Computed values

At the ωB97X-D3(BJ) level, the gas-phase protolysis SiH(CH3)3 + PH3 → CH3SiH(CH3)PH2 + CH4 shows a S(TS) − S(separated reactants) at 298 K and 1 bar on the singlet spin surface of -142.2 J/(mol K) and a zero-point energy of the singlet transition state relative to the separated reactants of 1.2 kJ/mol.
According to ωB97X-D3(BJ), the gas-phase oxidative addition of H$_2$O to Ir(CH$_2$CHCH$_2$)(CO)$_2$ to form IrH(CH$_2$CHCH$_2$)(OH)(CO)$_2$ has an Ir partial charge in the first reactant (Hirshfeld scheme) of 0.00 e, a R_O–H (reacting bond in reactant 2) of 0.96 angstrom, a Mayer bond order of the reacting O-H bond in the second reactant of 1.00 and a q(O) (Hirshfeld, second reactant) of -0.33 e.
At the r2SCAN meta-GGA level, SrF2 in Fm-3m (fluorite-type structure, in shear on (001) along [100], other stresses relaxed) (remark: past the first instability in r2SCAN) shows a length of the most stretched F–F bond at 49% shear strain of 3.502 angstrom.
At the LAK on r2SCAN geometries level, a Ga atom (bonded to 4 O; 3.18 Å from the defect) at an O vacancy (charge +2; the missing O was bonded to 1 Ga and 3 Zn; nearest metals Zn at 2.2 Å, Ga at 2.2 Å, Zn at 2.2 Å, Zn at 2.6 Å and Ga at 3.2 Å) in non-crystalline In–Ga–Zn oxide with [In]:[Ga]:[Zn] = 2:1:3 (remark: such values missed their lab check; a learned potential made the glass; includes a lasting rearrangement of the glass) shows a nuclear quadrupole coupling constant C_Q of ⁷¹Ga of 21.0 MHz.
At the ωB97M-V/C-PCM//B3LYP-D4 level, Ti–N bond scission in TiF$_3$-NH$_2$ (oxidized Ti nitride surface cluster) by aqueous HF in the presence of H$_3$O⁺ (3 additional explicit water molecules, 1 M preassociated etchant, incoming ligand binds to the metal first) (remark: this method missed its lab check; includes the metal's uptake of water; the metal may hold too few waters) shows a free energy of TS1 (Ti–F formation with H transfer) relative to the isolated reactants at 25 °C of -74.9 kJ/mol.
According to r2SCAN+rVV10, HBr-covered GaAs(110) (8.9 HBr/nm², initially bare) (A = 1.35 nm² per surface cell) (remark: a rebuilt layer, which a real surface needn't reach; this method missed its lab check on level shifts) has a ΔV$_{vac}$ relative to the unmodified surface, referenced to the bulk-like potential in the slab interior of 0.21 eV.
At the DFT (PBEsol) level, the band of the O-H stretch of OH bonded to Si (one mode per cell) at the reacting site before the step Zr-O-H* + HfCl4 → Zr-O-HfCl3* + HCl (earlier: ZrCl4 binds at O-H and loses Cl as HCl, then H2O replaces the grafted group's Cl with OH, releasing HCl (three times)) on OH-terminated α-cristobalite SiO$_2$(101) with 4.9 single Si-OH groups per nm² (A$_{cell}$ = 1.6 nm²) (remark: not checked against measurements; rough, from few k-points) shows an in-plane infrared intensity I$_x$ + I$_y$ per cell of 200 km/mol.
According to PBEsol on r2SCAN+rVV10 geometries, a free-standing α-PbO$_2$-type (Pbcn) GeO$_2$(110) slab with 2 cation layers (pristine surface, indexed using lattice parameters 4.3, 5.3 and 4.8 Å) (remark: not checked against measurements) has a specific surface energy (mean of both faces) of 1.17 J m⁻², a formation energy from the bulk rutile polymorph (P42/mnm) of 694.8 meV per cation, an excess energy of the underlying bulk polymorph over bulk rutile (P42/mnm) of 98.0 meV per cation and a magnitude of the vacuum-level step across the film of 0.00 eV.
According to ωB97X-D3(BJ), the addition channel of the gas-phase VOCl$_3$ + BCl$_3$ reaction leading to V(BCl$_2$O)Cl$_4$ has an entropy of the singlet transition state for step 2 of 2 relative to the separated reactants at 298 K and 1 bar of -176.8 J/(mol K) and a ΔZPE‡ relative to separated reactants (singlet path, step 2 of 2) of 2.6 kJ/mol.
According to PBE0-D3(BJ)/SMD//B3LYP-D4, Si–Si bond rupture in aqueous medium with OH⁻ as the etching species (silicon represented by the cluster SiF$_3$–Si(OH)$_3$) (extra explicit waters: 3, etchant: 1 M, mechanism: associative) (remark: this method missed its lab check) has a G$_{rel}$ of the reactant complex (RC) at 25 °C, with the infinitely separated reactants set to zero of -35.9 kJ/mol, a ΔG$_{TS1}$ vs. isolated reactants (Si–O bond making plus 2 H transfers, T = 25 °C) of -17.8 kJ/mol, a Gibbs free energy of the intermediate (adduct) relative to the separated reactants at 25 °C of -71.8 kJ/mol, a free-energy change at 25 °C on going from the separated reactants to the second transition state (in which Si–Si breaks and H is transferred) of 21.3 kJ/mol and a G(product complex) − G(separated reactants) at 25 °C of -189.8 kJ/mol.
According to DD-PBE0 on HSE06 geometries, a gold substitutional on aluminum (AuAl) in α-alumina in #167 (charge -1, spin 1/2, about C1 symmetry, nucleus: Au with 6 O at 2.05 to 2.42 Å, part of the defect and with the most spin) has a net unpaired spin inside the atomic Voronoi polyhedron of 0.593 electrons.
According to PBEsol on r2SCAN geometries, the recoil ejection of W from the surface of initially clean W(110) with 7.1 F atoms added per nm² (surface-normal outward recoil, W with 10 W-W / 2 W-F bonds to the surface, 1.55 Å below the topmost atom, lateral cell 0.85 nm², 0 K) (remark: the same calculation in r2SCAN missed its lab check on differences between elements' cohesive energies; the free atom's calculated spin isn't the real one's) has a rigid dissociation energy for loss of neutral W (no atoms relaxed) of 11.01 eV.
At the LC-ωPBE-D3(BJ)/SMD//B3LYP-D4 level, aqueous-phase Si–C scission by HF in the Si(OH)$_3$-CH$_2$SiH$_3$ cluster model of SiC or SiCO (1 M etchant, +6 explicit H2O, dissociative route) (remark: this method missed its lab check; the change with temperature is unreliable) shows a log₁₀(k$_{TST}$/s⁻¹) per bond (80 °C, [etchant] = 1 M) of -13.3.
At the ωB97M-V/SMD//B3LYP-D4 with no outer waters level, [WF$_3$(OH)(H$_2$O)$_2$](aq) (octahedral, S = 1) shows a lowest W–F Wiberg bond index of 0.55, a max. WBI(W–F) of 0.62, a Wiberg index W_W–OH of 0.92, a W–O$_w$ Wiberg bond index (min) of 0.27 and a W–H₂O Wiberg bond order (highest value) of 0.33.
According to harmonic transition-state theory on rev-vdW-DF2, the reaction Al(acac)I* → Al(acac)* + I* on Al/Cu-terminated θ-CuAl2(101) (acac: acetylacetonate) (remark: this method missed its lab check on barriers) has a log10 of the rate constant of the forward reaction in s⁻¹ at 200 °C of 9.9, a log10 of the rate constant of the forward reaction in s⁻¹ at 300 °C of 10.8, a log10 of the rate constant of the forward reaction in s⁻¹ at 400 °C of 11.4 and a common logarithm of the rate constant of the back reaction in s⁻¹ per site, at 300 °C and unit coverages of 12.9.
According to r2SCAN meta-GGA, an O atom (bonded to 1 In and 2 Ga; 3.96 Å from the defect) at interstitial H (charge +1; as a hydroxyl; nearest metals Zn at 2.3 Å, In at 2.4 Å, In at 2.6 Å, In at 2.7 Å and In at 3.5 Å) in amorphous In-Ga-Zn oxide (In:Ga:Zn = 3:2:1) (remark: such values missed their lab check; a learned potential made the glass) has an electric quadrupole coupling constant C_Q of the O-17 nucleus of 5.30 MHz and an electric field gradient asymmetry parameter of 0.67.
At the harmonic transition-state theory on rev-vdW-DF2 level, the reaction Ru(PhEt)* → Ru(cyclo[C(CH2CH2)CHCHCHCHCH])* + H* on Ru(10-15) precovered with 13.3 O per nm² (1.35 nm² cell, PhEt: ethylbenzene) (remark: this method missed its lab check on clean surfaces' barriers; the surface itself rearranges; the search may have missed a lower arrangement of the layer) shows a log10 of the rate constant of the forward reaction in s⁻¹ at 200 °C of -10.5, a log10 of the rate constant of the forward reaction in s⁻¹ at 300 °C of -6.7 and a log10 of the rate constant of the forward reaction in s⁻¹ at 400 °C of -3.9.
According to PBEsol on HSE06 geometries, an osmium substitutional on hafnium (OsHf) in baddeleyite-type hafnium oxide (charge -3, spin 1/2, about C1 symmetry, nucleus: Hf with 7 O at 2.06 to 2.32 Å and 1 Os at 2.62 Å, 2.62 Å from the atom with the most spin) (remark: hardly checked against measurements for such a metal; this charge is never the stable one; the isotropic part lacks core polarization) has a ¹⁷⁷Hf Fermi contact hyperfine interaction of -7.63 MHz and a ¹⁷⁷Hf dipolar HFC A$_{dip}$ (A∥ = A$_{iso}$ + 2A_dip) of -0.54 MHz.
At the rev-vdW-DF2 level, the decomposition of CHNH* to CH* + NH* on Al(CH$_3$)-covered Al/Ni-terminated NiAl(110) at 5.3 Al(CH$_3$)/nm² (lateral cell area: 0.94 nm²) (remark: this method missed its lab check on clean surfaces' barriers; an adsorbed state may be short-lived) shows a reverse reaction barrier with respect to separately adsorbed products of 1.30 eV.
At the r2SCAN on PBEsol geometries level, a-Ru$_{50}$W$_{50}$ (liquid-quenched) (remark: a learned potential made the glass) shows an electronic DOS N(ε$_F$) per atom of 0.78 states/(eV atom).
At the RPBE//r2SCAN+rVV10 level, the reaction O-InCl2* + H2O → O-InCl(OH)* + HCl (co-reactant's ligand exchange; following O-H* + InCl3 → O-InCl2* + HCl; the grafted In is bonded to one O and one OH of the surface) on hydroxylated wurtzite ZnO(0001) with 5.6 bridging OH/nm² (lateral cell area of 1.08 nm²) (remark: not checked against measurements; the polar slab has an unscreened field) shows an adsorption energy of the reactant before it reacts (negative values mean binding) of -0.78 eV, an E$_{rxn}$ (separated products vs. separated reactants) of 0.73 eV and a ΔE$_{rxn}$ from the separated reactants to the separated products, at the most favourable site found of 0.64 eV.
According to binary-encounter-Bethe (BEB) theory on G0W0 levels//ωB97X-D3(BJ), gaseous AsF2Cl (name: chlorodifluoroarsine) (remark: not checked against measurements) has a k$_{ion}$ (Maxwellian electrons, k$_{BT}$ = 2 eV) of 8.2e-17 m³/s, a k$_{ion}$ (Maxwellian electrons, k$_{BT}$ = 3 eV) of 9.4e-16 m³/s, a k$_{ion}$ (Maxwellian electrons, k$_{BT}$ = 5 eV) of 7.8e-15 m³/s and a k$_{ion}$ (Maxwellian electrons, k$_{BT}$ = 10 eV) of 4.9e-14 m³/s.
At the ωB97X-D3(BJ) level, the pre-reaction complex of the gas-phase ligand exchange SiH$_2$Br$_2$ + AlH$_3$ → SiH$_3$Br + AlH$_2$Br (calculated as a singlet) shows an interatomic distance R(Si-Br) for the bond cleaved during the reaction of 2.25 angstrom, a Mayer bond order of the Si–Br bond broken in the reaction of 0.99, an interatomic distance R(Al-H) for the bond cleaved during the reaction of 1.60 angstrom, a Mayer bond order of the Al–H bond broken in the reaction of 0.84, a distance between the Si and H atoms that become bonded in the reaction of 2.55 angstrom and a MBO(Si–H) for the bond formed during the reaction of 0.10.
According to HSE06-D3(BJ) on r2SCAN+rVV10 geometries, a parallel bilayer of WSi2N4 in AbBcBbA AbBcBbA stacking (under a vertical pressure of 4 GPa, sites lettered from the bottom, anions in capitals) (remark: not checked against measurements; sensitive to the layer spacing, which this method didn't relax) has an energy (enthalpy) relative to AbBcBbA BcCaCcB stacking of 171.55 meV per unit cell.
According to ωB97M-V/SMD//B3LYP-D4, the second transition state in the aqueous oxidation of the Ge-Si bond of GeH(SiH3)(OH)-SiH3 (a cluster model of SiGe) by H2O2 with HF (3 further explicit waters, etchant at 1 mol/L, its parts already together, multistep oxidation; at this point: Ge-O forms, Si-O forms, Ge-Si breaks, O-O breaks and 2 H transfers) has a WBI of the Ge–Si bond to the leaving group of 0.20, a central Ge atomic charge (IAO) of 0.14 e, an IAO charge on the leaving Si of 1.02 e and a Wiberg index for the partially formed Ge-O bond of 0.24.
According to r2SCAN+rVV10, O$_3$ adsorbed on a bare GaP(110) slab (coverage 0.80 per nm², reacted: split into O (on Ga and P), PO (with P from the surface, on Ga) and O (on Ga), 2 O-O bonds opened) has a Bader charge of the adsorbate, summed over its original atoms of -4.23 e and an adsorption-induced vacuum level shift of -0.07 eV.
According to RPBE//r2SCAN+rVV10, the reaction Fe* + Hhfac(g) → Fe(hfac)(g) + 0.5 H2(g) at the added Fe atom (originally bonded to 4 Fe) on Fe(110) with an adatom (1.44 nm² cell) (remark: not checked against measurements; another spin state is close in energy) has an energy change of the overall reaction per etched atom of 1.76 eV.
At the r2SCAN with half a core hole level, an O atom (neighbours Ga at 1.86 Å (which has 4 O), Ga at 1.87 Å (4 O), Zn at 1.97 Å (4 O); 2.23 Å from the defect) at an O vacancy (charge +2; the missing O was bonded to 2 Ga and 1 Zn; nearest metals Ga at 2.0 Å, Zn at 2.4 Å, Ga at 2.9 Å, Ga at 3.0 Å and Ga at 3.1 Å) in gallium zinc oxide (amorphous, 5 Ga per 1 Zn) (broadening of 1 eV, energy axis shifted so the ZnO peak matches experiment) (remark: such values missed their lab check; a learned potential made the glass; includes a lasting rearrangement of the glass) shows a rising-edge energy at 0.25 Mb in the O K-edge absorption spectrum of 532.98 eV, an O K-edge absorption centroid position in the 528–548 eV window of 539.00 eV and a photon energy at the only peak of the oxygen K-edge X-ray absorption spectrum of 536.3 eV.
According to harmonic transition-state theory on optB88-vdW//rev-vdW-DF2, the reaction MoH2(Cp)* → MoH(Cp)* + H* on Si-terminated Mo5Si3(110) (remark: the same calculation in rev-vdW-DF2 missed its lab check on barriers) has a log10 of the rate constant of the forward reaction in s⁻¹ at 200 °C of 13.0, a log10 of the rate constant of the forward reaction in s⁻¹ at 300 °C of 13.0, a log10 of the rate constant of the forward reaction in s⁻¹ at 400 °C of 13.0 and a common logarithm of the rate constant of the back reaction in s⁻¹ per site, at 300 °C and unit coverages of 10.1.
At the rev-vdW-DF2 level, an adlayer of MoO3 on Mo(321) (1.11 nm² cell) (remark: lies above a mixture of thinner and denser layers in rev-vdW-DF2) shows a work function Φ at 4.5 nm⁻² of 5.60 eV and a mean Bader partial charge summed over each adsorbate, at 4.5 adsorbates per square nanometer of -1.44 e.
According to r2SCAN with a full core hole, an O atom (neighbours Ga at 1.82 Å (which has 4 O), Zn at 1.89 Å (3 O), Ga at 1.91 Å (4 O); 2.81 Å from the defect) at an O vacancy (charge 0; the missing O was bonded to 2 Ga and 1 Zn; nearest metals Zn at 1.4 Å, Ga at 1.7 Å, Ga at 3.0 Å, Ga at 3.1 Å and Ga at 3.4 Å) in gallium zinc oxide (amorphous, 1 Ga per 1 Zn) (broadening of 1 eV, energy axis shifted so the ZnO peak matches experiment) (remark: not checked against measurements; a learned potential made the glass) has an O K-edge XAS peak cross-section (1st of 4 peaks) of 0.84 Mb, a X-ray absorption cross-section σ at the 2nd of 4 O K-edge peaks of 0.93 Mb, an O K-edge XANES intensity at the top of peak 3 of 4 (as a cross section) of 1.05 Mb and an absolute height of the 4th of 4 oxygen K-edge XAS peaks of 0.38 Mb.
At the HSE06 hybrid DFT level, a nickel substitutional on zirconium (NiZr) in m-zirconia (total magnetic moment 2 μB for q = +2 and 1 μB for q = +1, metastable configuration at q = +1) (remark: the same atoms are lower as another defect) shows a mass-weighted structural difference ΔQ = (Σ m$_i$ ΔR_i²)^½ between charge states +2 and +1 of 2.37 amu^½ Å and a max. atomic displacement, +2/+1 of 0.16 angstrom.